Simulation summary

1. CuSi2Zr (P4/nmm), Si-site Ge (8-fold site), 1 in 16: DFT-PBEsol DOS within ~0.4 eV of EF 0.344 states/eV per atom
2. S3Se5Sn4 (Cm), 2D sheet, 2 layers: HSE06@PBE calculated VBM–CBM gap 1.37 eV
3. Hf4Si8Ta3Ti (Pmm2): DFT (r2SCAN) (remark: doubtful: it includes the strain energy of another functional's geometry) ΔEf -0.36 eV atom⁻¹
4. Al4GaP5 (I-4), (100) facet, 4.3 Å film: PET-OMat-S (machine-learned potential) surface energy σ 1.11 J/m²